Simulation summary

## CH3N(CH2)CH3 adsorbed on the Al/Ni termination of NiAl(110)
r2SCAN+rVV10//rev-vdW-DF2 results
remark: the same calculation in rev-vdW-DF2 missed its lab check
formation energy taking CH4(g), NH3(g) and H2(g) as reference states: 2.63 eV

## N on O's site in amorphous Ga-Zn oxide (Ga:Zn = 5:1), at an O site originally bonded to Ga at 1.82 Å, Ga at 1.84 Å, Ga at 1.95 Å, Fermi level at the conduction band minimum, against ½N2 and ½O2
HISS results
remark: a learned potential made the glass; not checked against measurements, and a related check on crystals missed; one site in one model; may include the glass's own relaxation
formation energy in charge state -1: 3.11 eV

## CCCHO/Ru(10-15)
r2SCAN+rVV10//rev-vdW-DF2 results
remark: the same calculation in rev-vdW-DF2 missed its lab check
formation energy taking CH4(g), H2O(g) and H2(g) as reference states: 3.31 eV

## CH2CHCHC/W(110)
optB88-vdW//rev-vdW-DF2 results
remark: the same calculation in rev-vdW-DF2 missed its lab check
formation energy (reference species: CH4(g), H2(g)): 2.48 eV